Simulation summary

formula & space group & functional & frequency of the lowest Γ-point optical mode [1/cm] & maximum zone-center phonon frequency with LO-TO splitting [1/cm] \\
\hline
GaBr3 & I222 & r2SCAN+D4 & 20 & 355 \\
BeGeF4 & P2_1/m & r2SCAN+rVV10 & 39 & 953 \\